transition-state theory on r2SCAN+rVV10 run on methylated a-SiO₂ (SiOCH model) with 2.8 Si-CH₃ and 1.4 OH per nm², reaction [C2H3O2]* + Ru(EtCp)(dmpd) → dmpd* + [C2H3O2]Ru(EtCp) (Ru(EtCp)(dmpd) = (2,4-dimethylpentadienyl)(ethylcyclopentadienyl)ruthenium) at a full inhibitor layer of acetic acid (bound by AcOH + OH* → C2H3O2* + H2O; 0.7 per nm²), 1.45 nm² surface unit cell, gas-phase pressure of 10 Pa (remark: not checked against measurements; a higher saddle may lie on the way; from a constrained structure, not a true saddle; one patch of a glass that a learned potential made; the slab may have a lower form; with estimated vibrations) finished: log10 of the prefactor of the reaction from the adsorbed state in s⁻¹ (250 °C) = 13.1, log10 of the rate constant of the reaction from the adsorbed state in s⁻¹ (250 °C) = -25.5
transition-state theory on r2SCAN+rVV10 run on bare Ru(0001) slab, reaction AlCl3 → AlCl2* + Cl* at a full inhibitor layer of aniline (bound by aniline → C6H6N* + ½ H2; 1.9 per nm²), less one molecule per cell,, 1.57 nm² surface unit cell, gas-phase pressure of 10 Pa (remark: not checked against measurements; with estimated vibrations) finished: log10 of the prefactor of the reaction from the adsorbed state in s⁻¹ (250 °C) = 13.1, log10 of the rate constant of the reaction from the adsorbed state in s⁻¹ (250 °C) = 12.3